Relaxed structures from a DFT study of the gas-phase protolysis SiH(N(CH3)2)3 + N2H4 → Si(N(CH3)2)3(NHNH2) + H2

They can include metastable forms and fragments. Learned potentials proposed many of the starting structures.

A free molecule (6 C, 21 H, 5 N and 1 Si atoms, singlet), relaxed in ωB97X-D3(BJ):
33
pbc="F F F"
C 0.698 -0.605 -2.641
H 1.493 -1.252 -3.057
H -0.253 -1.154 -2.707
H 0.622 0.287 -3.295
N 0.984 -0.252 -1.265
C 2.262 0.412 -1.103
H 3.099 -0.259 -1.374
H 2.344 1.311 -1.747
H 2.399 0.729 -0.061
Si -0.275 -0.204 -0.093
N -1.343 -1.541 -0.316
H -2.118 -1.507 -0.959
N -0.866 -2.874 -0.178
H 0.06 -2.957 -0.589
H -0.782 -3.088 0.81
N 0.536 -0.271 1.423
C 1.573 -1.239 1.715
H 2.417 -0.768 2.256
H 1.204 -2.071 2.348
H 1.969 -1.67 0.785
C -0.042 0.321 2.612
H 0.738 0.81 3.226
H -0.78 1.087 2.338
H -0.548 -0.428 3.255
N -1.286 1.174 -0.238
C -0.738 2.458 -0.626
H -0.625 3.144 0.237
H 0.251 2.329 -1.088
H -1.391 2.96 -1.365
C -2.623 1.261 0.313
H -2.968 0.27 0.64
H -2.67 1.943 1.186
H -3.34 1.645 -0.438
